Computed values

We ran HSE06 hybrid DFT on orthorhombic IrRhGe₂ [Pmc2₁] (1 + 1 superlattice) (remark: doubtful: it relaxed to a cell whose proportions differ from the given one's by over 8%) and found that its near-Fermi-level density of states (DOS, window half-width ≈ 0.4 eV) is 0.254 states/eV per atom. We ran HSE06 hybrid DFT on trigonal Y₂Pt₂NiPdIn₂ [P3m1] (2 + 2 superlattice) and found that its near-Fermi-level density of states (DOS, window half-width ≈ 0.4 eV) is 0.455 states/eV per atom. When A15 trimolybdenum silicide is calculated with DFT-LDA, the near-Fermi-level density of states (DOS, window half-width ≈ 0.4 eV) is 0.499 states/eV per atom. We ran DFT-LDA on hexagonal InB₂ [P6/mmm] and found that its near-Fermi-level density of states (DOS, window half-width ≈ 0.4 eV) is 0.266 states/eV per atom, its isotropic shear modulus μ (Hill approximation) is 57.36 GPa, its VRH Young's modulus is 149.8 GPa, its C11 is 355.6 GPa, its C12 is 83.76 GPa and its C13 is 82.48 GPa. When TaW3 [Immm] is calculated with DFT (PBEsol), the near-Fermi-level density of states (DOS, window half-width ≈ 0.4 eV) is 0.399 states/eV per atom. When rhombohedral BaLa₂Co [R3m] is calculated with DFT-LDA, the near-Fermi-level density of states (DOS, window half-width ≈ 0.4 eV) is 1.079 states/eV per atom. When cubic PtAg₃ [Pm3̄m] is calculated with DFT (PBEsol), the near-Fermi-level density of states (DOS, window half-width ≈ 0.4 eV) is 0.324 states/eV per atom. We ran HSE06 hybrid DFT on Au4CuIn [Cmmm] and found that its near-Fermi-level density of states (DOS, window half-width ≈ 0.4 eV) is 0.239 states/eV per atom. When monoclinic Y₂Hf₄C₃N₃ [P2/c] (2 + 2 superlattice) is calculated with DFT (PBEsol), the near-Fermi-level density of states (DOS, window half-width ≈ 0.4 eV) is 0.143 states/eV per atom. When tetragonal Ca₂Sn₂AsP [P4mm] is calculated with HSE06 hybrid DFT, the near-Fermi-level density of states (DOS, window half-width ≈ 0.4 eV) is 0.190 states/eV per atom, the isotropic shear modulus μ (Hill approximation) is 27.84 GPa, the VRH Young's modulus is 70.04 GPa, the C11 is 80.83 GPa, the C12 is 54.36 GPa and the C13 is 16.44 GPa. When hexagonal TaTi [P6̄m2] (3 + 3 superlattice) is calculated with revTPSS, the near-Fermi-level density of states (DOS, window half-width ≈ 0.4 eV) is 1.396 states/eV per atom. When Ti3Zn [Pm-3m] is calculated with TM, the near-Fermi-level density of states (DOS, window half-width ≈ 0.4 eV) is 1.197 states/eV per atom.